Computed values

According to r2SCAN+rVV10, the (101) surface of In2SbP in I-42d has a surface energy per unit area of 0.80 J m⁻².